Calculated properties

Calculations on PdBaSb2 in Cmcm with PBEsol + spin-orbit coupling yield a resistivity at 300 K of 39.0 μΩ cm. With r2SCAN, we obtain for Ge5Te6 in R-3m a resistivity at 300 K of 110.0 μΩ cm.